DFT results

an O vacancy near the interface of amorphous HfO2 on amorphous Al2O3, 0.5 Å into the amorphous Al2O3 from interface 2, at a site bonded to 2 Al + 1 Hf by HISS (remark: one site in one model; a metastable level in HSE06; the glass itself may hold the carrier; the same calculation in HSE06 missed its lab check) -> (0/-1) charge transition level above the VBM of amorphous HfO₂ 5.78 eV, (-1/-2) charge transition level above the VBM of amorphous HfO₂ 5.61 eV
H interstitial near the amorphous HfO₂/amorphous SiO₂ interface, on the a-SiO₂ side, 4.0 Å from interface 2, bonds: 1 O at charge +1, 1 Si at charge -1 by HISS (remark: one site in one model; a metastable level in HSE06; its depth differs with its charge; the same calculation in HSE06 missed its lab check) -> (+1/0) charge transition level above the VBM of amorphous HfO₂ 5.24 eV